First-principles data

Li2RbSb2Sc (P-3m1)
functional: r2SCAN+rVV10
minimum Li–Sb interatomic distance: 2.67 Å
minimum Li–Sc interatomic distance: 3.04 Å
minimum Rb–Sb interatomic distance: 3.81 Å